non-crystalline Ga2O3, O atom (bonded to 3 Ga; 2.70 Å from the defect) at an O vacancy holding one H (charge -1; as H on metal; the missing O was bonded to 3 Ga; nearest metals Ga at 1.7 Å, Ga at 1.9 Å, Ga at 2.1 Å, Ga at 3.1 Å and Ga at 3.3 Å) by HSE06 on r2SCAN geometries (remark: such values missed their lab check; a learned potential made the glass; metals trap two of the electrons; includes a lasting rearrangement of the glass) => ¹⁷O quadrupolar coupling constant C_Q 6.22 MHz